Simulation summary

LiAuS (space group Cmcm, No. 63) by GGA-PBEsol -> compression modulus 29 GPa
ZrAuGa (space group F-43m, No. 216) by GGA-PBEsol -> compression modulus 131 GPa
ordered Mg0.2Zn0.4Hg0.4Te (space group Imm2, No. 44) by MACE-MPA-0 (machine-learned potential) -> compression modulus 38 GPa
CaZn2Al (space group R-3m, No. 166) by GGA-PBEsol -> compression modulus 51 GPa
La2ScGe2 (space group Immm) by GGA-PBEsol -> compression modulus 67 GPa
Pb2HgSn3S6 (space group C2/m, No. 12) by GGA-PBEsol -> compression modulus 47 GPa
TiVGaAl (space group Pmmm, No. 47) by HISS -> compression modulus 138 GPa
ordered Cs0.5K1.5AuSb (space group Pm, No. 6) by MACE-MPA-0 (machine-learned potential) -> compression modulus 19 GPa